| Formula | Symmetry | Case | Functional | Remark | Result |
|---|---|---|---|---|---|
| GaAlO3 | R3c | (11-20) surface, 7.3 Å film | SevenNet-l3i5 (machine-learned potential) | - | surface formation energy 1.48 J m⁻² |
| La2Ti2O7 (lanthanum dititanate) | Cmc21, No. 36 | Nb_Ti (site 2 of 2), 1/8 substitution | PBEsol | doubtful: the moment doesn't fit the electron count, so bands are partly filled on this k-mesh | net spin magnetic moment per cell 0.517 μ_B; max. atomic spin moment m_s 0.066 μ_B |